DFT results

Crystal, System, Functional, Remark, E_form from bulk monoclinic P21/c and free molecular H₂O at 0 K [meV per cation]
isolated slab with 8 metal-atom layers built from bulk P21/c HfO₂ in the (-101) orientation, with 3 H2O taken up on each face per 35 Å² cell, r2SCAN on r2SCAN+rVV10 geometries, not checked against measurements, -82.4